{"formula": "zinc-blende ZnS(110), with one H2S for each top Zn, a third of them split into SH and H", "case": "reaction S-H* + TiCl4 → S-TiCl3* + HCl (first ligand exchange), 1.22 nm² cell", "xc": "r2SCAN+rVV10", "remark": "the reference surface relaxed to a lower form", "d(H–Cl) at the TS (bond formed) [Å]": 1.46, "d(Ti–S) at the TS (bond formed) [Å]": 2.65, "transition-state interatomic distance of the S–H bond broken in the reaction [Å]": 1.74, "transition-state interatomic distance of the Ti–Cl bond broken in the reaction [Å]": 2.71, "ν_i(TS), lower bound [cm⁻¹]": 125}
{"formula": "α-cristobalite SiO2(101) surface with 4.9 single silanol groups/nm²", "case": "reaction O-BCl2* + H2 → O-BHCl* + HCl (co-reactant's ligand exchange; following O-H* + BCl3 → O-BCl2* + HCl; the grafted B is bonded to one O of the surface), lateral cell size 1.63 nm²", "xc": "r2SCAN+rVV10", "TS bond length of the new H-Cl bond [Å]": 1.59, "TS bond length of the new B-H bond [Å]": 1.31, "H-H distance at the transition state (a bond that the reaction breaks) [Å]": 1.02, "saddle-point distance R(B···Cl) of the bond broken in the reaction [Å]": 2.19, "lower bound on the magnitude of the unstable-mode frequency at the transition state [cm⁻¹]": 829}